orthorhombic Ba4CuAgO8 (barium copper silver oxide) (Cmmm) was studied in GGA-PBEsol, where its formation energy from the elements equals -1.8 eV per atom. MnPtSe3S (Pm) (spins parallel) was studied in TASK, where its maximum spin magnetic moment on a single atom equals 3.682 Bohr magnetons. Within HSE, La3NbO7 (Cmcm) is found to have a calculated min. direct gap of 4.464 eV and an orientationally averaged effective hole mass (harmonic average) of 1.970 m_0. Within MACE-MPA-0 (machine-learned potential), K2BaIrO4 (I-4m2) (+1% biaxial strain in the (001) plane) is found to have an energy relative to the unstrained structure of 1.505 meV per atom and an average in-plane stress (tensile positive) of 1.296 GPa. Within HSE, trigonal ScAl6BN8 (P3m1) is found to have a formation energy from the elements of -1.3 eV per atom. tetragonal BaPt2P (barium platinum phosphide) (I4_1/amd) (+3% (110) biaxial strain) was studied in DFT-LDA, where its cell volume per atom equals 26 A^3/atom. monoclinic Y5Mo2O12 (yttrium molybdenum oxide) (C2/m) was studied in r²SCAN, where its formation energy from the elements equals -3.4 eV per atom. monoclinic CdTiVO4 (cadmium titanium vanadium oxide) (Cm) was studied in WC, where its calculated electronic band gap equals 0.0 eV. Ag3CuF8 (R-3m) was studied in vdW-DF2, where its formation energy from the elements equals -1.7 eV per atom. Within DFT-LDA, monoclinic ordered CsRbAuP0.5As0.5 (Pm) (remark: doubtful: it includes the strain energy of another functional's geometry) is found to have a formation energy from the elements of -0.5 eV per atom. Within r²SCAN, HgPbSe (P4/nmm) is found to have a refractive index at 193 nm of 0.635 and a k (193 nm) of 1.483. Within PET-OMat-S (machine-learned potential), fcc titanium is found to have an incompressibility of 85 GPa. Measurements on Ti (P63/mmc) find a bulk modulus of 107.3 GPa (300 K). Within r²SCAN, CoPSe (P21/c) (+1.2% biaxial strain in the (100) plane) is found to have an energy relative to the unstrained structure of 4.531 meV per atom and an average in-plane stress (tensile positive) of 4.104 GPa. Within r²SCAN, monoclinic Pd-Ni compound PdNi5 (C2/m) (ferromagnetically ordered) is found to have a magnetic moment of 0.7 μB per atom. Sr2NiO3Cl (P4/nmm) was studied in GGA-PBEsol, where its density of states within about 0.4 eV of the Fermi energy equals 0.355 states/eV per atom, its electron spin polarization in an energy window around EF equals 18.44 %, its isotropic shear modulus μ (Hill approximation) equals 42.49 GPa, its Young's modulus E in the Hill approximation equals 104.5 GPa, its c11 equals 161.4 GPa and its c12 equals 70.82 GPa. trigonal Ag-Cu-In compound Ag2CuIn (P3m1) was studied in PET-MAD-S 1.6 (machine-learned potential), where its formation energy from the elements equals 0.1 eV per atom. Within r²SCAN, orthorhombic Cd6SSe2Te3 (Pmm2) is found to have a formation energy from the elements of -0.7 eV per atom. cubic perovskite BaMoO3 (Pm-3m) was studied in PET-MAD-S 1.6 (machine-learned potential), where its cell volume per atom equals 13 A^3/atom. Within r2SCAN+D3(BJ), orthorhombic C5H5NO3 (Pnma) (at p = 1 GPa) is found to have a distance from C to its farthest first-shell neighbor of 1.469 Å and a volumetric strain of -5.644 %. Within GGA-PBEsol, monoclinic Fe-Pt compound Fe3Pt (P2/m) is found to have a magnetic moment of 2.1 μB per atom. In experiments on Fe3Pt (Cu3Au (L1_2) type, ordered, Pm-3m), the saturation moment per atom is 2.2 μB (extrapolated to 0 K, magnetization). Within r²SCAN, Ba2Pd2Ag (C2/c) (on the lattice of Sr2Pd2Ag) is found to have a density of states within about 0.2 eV of the Fermi energy of 0.430 states/eV per atom, an isotropic shear modulus μ (Hill approximation) of 20.76 GPa, a Young's modulus E in the Hill approximation of 56.73 GPa, a Poisson's ratio from the Hill-averaged bulk and shear moduli of 0.367, a longitudinal wave speed cL in a polycrystal of 3.486 km s⁻¹ and an isotropic aggregate VS of 1.600 km s⁻¹. tetragonal ordered In0.2Al0.8P0.2Sb0.8 (I-4) was studied in GW (G0W0 from HSE06), where its calculated electronic band gap equals 1.8 eV. Cs2HfClBr5 (I4mm) was studied in LAK (remark: doubtful), where its electron effective mass m* equals 1.58 m_0. Within GGA-PBEsol, SrCaSiO4 (Cmcm) is found to have a Debye temperature ΘD from the average sound velocity of 660.7 K.